Simulation summary

crystal & space group & method & remark & E_mix (ref. HfSiO4 and HfGeO4, both I41/amd) [meV per atom] \\
\hline
tetragonal Hf2SiGeO8 & I-4m2 & DFT-HSE06 & doubtful: it includes the strain energy of another functional's geometry & 5.944 \\